At the r2SCAN meta-GGA level, Mg2RhSi (space group F-43m) shows a mean absorption of a small sphere in water from 700 to 1350 nm of 14.5 μm² per μm³ and a mean absorption of a small sphere in water from 400 to 700 nm of 14.1 μm² per μm³.
According to r2SCAN meta-GGA, Lu2RhIr (space group Fm-3m) has a phonon-limited resistivity at 300 K along the best direction in r2SCAN of 4.35 μΩ cm, a ratio of the highest to the lowest resistivity by direction in r2SCAN of 1, a phonon-limited resistivity at 77 K by Ziman's formula in r2SCAN of 0.84 μΩ cm, a rise of the phonon-limited resistivity with temperature at 300 K in r2SCAN of 0.35 % per K, a Drude lifetime of the electrons at 300 K of 68.3 fs and a plasma energy in r2SCAN of 4.06 eV.
According to DFT (PBEsol), ThU3B8 (space group P6/mmm) has a magnetic moment of 0.00 μB/atom.
According to DFT (PBEsol), IrAlSi (space group F-43m) (wavelength: 633, thickness: 10) has a mean absorption of a small sphere in water from 400 to 700 nm of 26.9 μm² per μm³, a mean absorption of a small sphere in water from 700 to 1350 nm of 3.6 μm² per μm³ and a mean ε2 of the transitions between bands from 800 to 2500 nm of 18.3.
According to DD-r²SCANH with spin-orbit coupling, LiSnP (space group R3m) has an excess of the least direct gap over the band gap by DD-r2SCANH of 1.06 eV.
At the r²SCAN+rVV10 level, Li6O(PO4)Cl (space group F-43m) shows a volume of 10.5 Å³/atom.
According to r²SCAN+rVV10, YRhBi (space group F-43m) has a formation energy of -0.84 eV/atom.
According to HSE06+D3, Sn2P2S6 (space group R-3) has a formation energy of -0.36 eV/atom.
At the HSE06 hybrid DFT level, Ca5O(O2)4 (space group R-3m) (remark: without LO-TO splitting) shows a highest zone-center phonon of 998 cm-1.
According to DFT-LDA, Ca3Rh4Ge4 (space group I-43m) has a magnetic moment of 0.00 μB/atom.
According to Boltzmann equation in PET-OMat (on a structure that the potential relaxed and DFT didn't), CeTh2O4Se2 (space group I4/mmm) (temperature: 300) has a free path beyond which half of the heat is carried at 300 K by the Boltzmann equation in a learned potential of 18.6 nm.
According to r²SCAN+rVV10, Ca3Cu2Al2As4 (space group R-3m) has an energy above competing phases of 68 meV/atom.
At the DFT (PBE) level, PtZnSn (space group F-43m) shows a density of 10.39 g/cm³, an energy above competing phases of 10 meV/atom, a cohesive energy of 3.72 eV/atom and a states at Fermi level of 0.40 per eV per atom.
According to r2SCAN meta-GGA, Mg3Ru2 (space group P4132) has a magnetic moment of 0.00 μB/atom.
According to r2SCAN meta-GGA, Bi2SnS4 (space group R-3m) has a formation energy of -0.40 eV/atom.
According to r²SCAN+rVV10, Ti(SeO3)2 (space group P-3) (remark: without LO-TO splitting) has a highest zone-center phonon of 924 cm-1.